Computed values

Calculations on MgZrPd₂ [Fm3̄m, cubic] with EAM (force field) yield a volume of 18.3 Å³/atom.